Calculated properties

| Crystal | Case | Method | Remark | E_B(Cu 2p3/2) (E_F = 0, calibrated to one experimental line) [eV] | Cu 2p3/2 CLS relative to the substrate component [eV] |
|---|---|---|---|---|---|
| bare Cu(111) | surface Cu atom (bonded to 9 Cu, and to O of the adsorbate; 0.1 Å above the adsorbate-free surface's top heavy atom) beside intact adsorbed acetylacetone (enol), coverage 1.14 per nm² | PBEsol ΔSCF on r2SCAN+rVV10 geometries | its lab check passed, but had no case like this | 932.45 | -0.36 |